Calculated properties

Formula & Symmetry & Case & Theory & Remark & Result \\
\hline
RbCeOSe & No. 25 & substitutional As on the Se site, doped with 25% arsenic, biaxially strained by +1.2% in the ordered crystal's own (001) plane & GGA-PBEsol & - & lattice constant a 4.001 Å; lattice constant b 5.483 Å; lattice constant c 5.612 Å; mean distance from the doped site to its 2 nearest neighbours 2.834 Å; change in volume per atom 0.448 % \\
hafnium nickel antimonide Hf$_6$NiSb$_2$ & No. 189 & substitutional Bi on the Sb site, dopant: Bi, 25% & GGA-PBEsol & - & lattice constant a 7.647 Å; lattice constant c 3.584 Å; mean distance from the doped site to its 9 nearest neighbours 2.987 Å; change in volume per atom 0.956 % \\
Zr2Ga & I4/mcm & Zn substituting for Ga, 1 in 8 & DFT-LDA & doubtful: it includes the strain energy of another functional's geometry & substitution energy 1.1 eV \\
scandium silver germanide ScAgGe & No. 189 & substitutional As on the Ge site (next to 3 Ag and 6 Sc), substitution level 1/9 & revTPSS & - & density of states within about 0.4 eV of the Fermi level 0.273 states/eV per atom \\